Crystal  Symmetry  Case  Functional  Remark  Result
Mg3CaH8  No. 71  P = 1.5 GPa  GGA-PBEsol  -  V/N 10.9 A^3/atom
TlVCSn  No. 156  -  PET-OMat-S (machine-learned potential)  -  lowest zone-centre optic mode frequency (negative when imaginary) 32.19 cm^-1
Ga2InAs3  No. 156  -  LDA  doubtful: it includes the strain energy of another functional's geometry  enthalpy of formation -0.25 eV/atom
CoPt3Ni2Si3  I-4m2  -  r²SCAN  -  V/N 14.4 A^3/atom